First-principles data

1. Zr₃Pd₂Zn₇ in C2/m, neutral Zr vacancy (15-fold site), pure-element reservoirs, 36-atom supercell: r²SCAN+rVV10+SOC (remark: doubtful: it includes the strain energy of another functional's geometry) formation energy 1.60 eV
2. BaMgAg in P4/nmm, neutral Mg vacancy, pure-element reservoirs, 24-atom supercell: hybrid DFT (HSE06) (remark: doubtful: it includes the strain energy of another functional's geometry) formation energy 0.87 eV